Calculated properties

| Crystal | Symmetry | Case | Method | E_vac − EF [eV] |
|---|---|---|---|---|
| B₄Hf₃Se | P-6m2 | (0001) slab | r2SCAN | 5.1 |
| C₄W₄Yb | I4/m | (130) slab | r2SCAN | 4.0 |
| Ca2Mg2Cu3Zn12 | R-3m | (10-11) surface | r2SCAN | 3.7 |
| B₁₂Nb | Fm-3m | (110) slab | r2SCAN | 4.4 |
| HfNZr | Cmmm | (310) slab | r2SCAN | 3.8 |
| CdIn | P4/nmm | (102) surface | r²SCAN+rVV10 | 4.0 |
| Sb₂Te₃Zn₄ | P2₁2₁2 | (105) slab | r²SCAN+rVV10 | 5.2 |
| CoP₄Pt | P2₁/c | (010) slab, spin-unpolarized | r2SCAN | 5.0 |
| AlPd₂Sr₂ | Immm | (011) slab | r2SCAN | 2.6 |
| Ca2LaNdO4 | Imma | (110) surface | r2SCAN | 2.7 |
| Sc2MoTc3 | P63/mmc | (10-10) surface | r2SCAN | 3.6 |
| Sr3NdO4 | Pm-3m | (110) surface | r2SCAN | 2.3 |
| InRhZr | P-62m | (10-10) slab | r2SCAN | 4.1 |
| GeMg₆Sb | P4/nmm | (101) slab | r²SCAN+rVV10 | 3.4 |
| Nb2MoSe | P4/nmm | (001) surface | PBEsol | 3.9 |
| Al₂Te₅Zn₄ | I4₁/amd | (100) slab | r²SCAN+rVV10 | 3.9 |
| Cu₃P₆Si₃Sn₂ | I-43m | (110) slab | r2SCAN | 4.8 |
| BiIrK₂O₆ | Fm-3m | (110) slab | r2SCAN | 5.2 |
| As₂Ge₂Hf₂Zn | P-4m2 | (112) slab | r2SCAN | 4.3 |
| Ni₃Si₂ | P2₁/m | (21-1) slab, spin-unpolarized | r2SCAN | 4.9 |
| Ag₈Ba | Cmcm | (100) slab | PBEsol | 4.0 |
| Nb5GeSb2 | I4/mcm | (101) surface | r²SCAN+rVV10 | 4.3 |
| AlIr₂Sc | Fm-3m | (331) slab | PBEsol | 4.0 |
| Bi₃Po₄ | R-3m | (0001) slab | r²SCAN+rVV10 | 4.2 |
| YGe3 | Cmcm | (150) surface | r²SCAN+rVV10 | 4.0 |
| PtTe8 | Fmmm | (001) surface | r²SCAN+rVV10 | 4.5 |
| GaLiPd₂ | P6₃/mmc | (10-13) slab | r2SCAN | 4.1 |
| ZnAl6Si2 | C2/m | (310) surface | r²SCAN+rVV10 | 4.2 |
| Bi₂Ca₃Sc₃Se₄ | P-3m1 | (01-14) slab | r²SCAN+rVV10 | 3.1 |
| AsLi₆Pd₅ | P2/m | (12-2) slab | r2SCAN | 3.6 |
| O₂Sn₃Sr₇ | Cmmm | (010) slab | r2SCAN | 3.1 |
| Sc5As3Te2 | R-3m | (01-12) surface | r2SCAN | 3.8 |